IrSr2SiSe6 (P-1)
functional: r2SCAN
mean atomic volume: 27.6 Å³ per atom